Calculated properties

Calculations on Zr(CH3)I3* on Al-terminated D0₂₃ (tI16) ZrAl3(110) with rev-vdW-DF2 yield a shortest bond from adsorbate Zr to surface Al of 2.92 Å, a shortest bond from adsorbate Zr to surface Zr of 3.02 Å, a shortest bond from adsorbate C to surface Al of 2.17 Å, a shortest bond from adsorbate I to surface Al of 2.75 Å, a Zr-C bond length within the adsorbate of 2.45 Å and a longest C-H bond length within the adsorbate of 1.12 Å.